First-principles data

When a Ge-on-C substitution (next to 2 Mo, 1 Ti and 3 Zr) in C$_4$MoTiZr$_2$ (space group P$\bar{1}$) (1 of 16 replaced) is calculated with vdW-DF3-opt2, the density of states within about 0.4 eV of the Fermi level is 0.332 states/eV per atom.
We ran HISS on a neutral native Al interstitial in AlCCrHf (space group P$\bar{6}$m2) (32 atoms/cell) and found that its density of states within about 0.4 eV of the Fermi level is 0.222 states/eV per atom, its spin polarisation near the Fermi level is -0.78 % and its largest spin moment on one atom is 2.525 μB.
When V substituting for Nb (next to 12 Co, 1 Nb and 3 W) in TaNb2WCo8 (space group P3m1) (1 in 6) is calculated with DFT-HSE06, the density of states within about 0.4 eV of the Fermi level is 0.809 states/eV per atom.
When a Pd-on-Hf substitution in rock salt hafnium carbide (25% Pd substitution) is calculated with optB88-vdW, the density of states within about 0.4 eV of the Fermi level is 0.496 states/eV per atom.
When neutral antisite W on the Ru sublattice (site 2 of 8) in MoRu$_{12}$W$_3$ (space group Pmm2) (32 atoms/cell) is calculated with rev-vdW-DF2, the density of states within about 0.4 eV of the Fermi level is 0.941 states/eV per atom.
We ran DFT-r2SCAN on a neutral native Sn interstitial in NiSn$_2$ (space group Fm$\bar{3}$m) (24 atoms/cell) (remark: doubtful) and found that its density of states within about 0.4 eV of the Fermi level is 0.461 states/eV per atom.
We ran DFT-r2SCAN on La4Ru4SnGeSi2 (space group I4mm) and found that its density of states within about 0.4 eV of the Fermi level is 0.678 states/eV per atom, its shear modulus (Hill average) is 36.62 GPa, its Young's modulus (Hill average) is 93.73 GPa, its energy of mixing from La2Ru2GeSi and La2Ru2SnSi in the P4mm structure is 8.460 meV/atom, its Poisson's ratio (Hill average) is 0.280 and its longitudinal speed of sound in a polycrystal is 4.031 km/s.
We ran r2SCAN+D3(BJ) on a Cs-on-Ba substitution (site 1 of 2) in Ba$_3$InO$_9$Sb$_2$ (space group P$\bar{3}$m1) (16.7% Cs substitution) and found that its density of states within about 0.4 eV of the Fermi level is 0.035 states/eV per atom.